Calculated properties

At the PBEsol level, lanthanum lead niobium oxide (LaPb2NbO6) in P4/mmm, no. 123 shows a calculated band gap E_g of 0.00 eV.
At the PBE level, a 2D sheet of ordered GaTe0.5Se0.5 (uniaxially strained by +3% along a shortest lattice vector) (remark: doubtful) shows an ionization energy of 5.63 eV.
At the PBEsol level, bismuth ruthenium titanium oxide (BiRuTi2O6) in R3, no. 146 (remark: doubtful: it includes the strain energy of another functional's geometry) shows a formation energy of -1.96 eV/atom.
At the PBE level, BaSr2Hf3O9 in P4/mmm (remark: doubtful: it includes the strain energy of another functional's geometry) shows a formation energy of -3.30 eV/atom.